[HSE06 ΔSCF on r²SCAN geometries] amorphous InGaZnO4 (cooled at 270 K/ps), O atom (of a hydroxyl; neighbours Zn at 1.97 Å (which has 5 O), In at 2.13 Å (6 O); H at 0.984 Å; 0.98 Å from the defect) at interstitial H (charge +1; as a hydroxyl; nearest metals Zn at 2.3 Å, In at 2.6 Å, Ga at 2.6 Å, Zn at 2.7 Å and In at 3.0 Å) (remark: a learned potential made the glass; without the cell's charged background, about 0.2 eV higher per unit of positive charge): E_B(O 1s) − ⟨E_B(O 1s, defect-free film)⟩ = 0.33 eV